BiAlO3 (bismuth aluminum oxide) (space group P3m1, #156) by r2SCANh -> calculated energy gap 2.25 eV
Cs2GeI6 (space group Fm-3m, #225) by hybrid DFT (HSE06) -> calculated energy gap 0.00 eV